Computed values

We ran PBEsol on TiAsTe [Immm, #71] and found that its E$_{f}$ is -0.76 eV atom⁻¹. When Ag$_{3}$ScCl$_{6}$ [R$\bar{3}$, #148] is calculated with r2SCAN, the E$_{f}$ is -1.35 eV atom⁻¹.